Computed values

TiMoRu2 [P4/mmm, tetragonal] | PET-MAD-S 1.6 (machine-learned potential) (remark: without LO-TO splitting) | highest zone-center phonon: 286 cm⁻¹
Ru2Rh3Ag3 [Pmm2] | SevenNet-l3i5 (machine-learned potential) (remark: without LO-TO splitting) | highest zone-center phonon: 213 cm⁻¹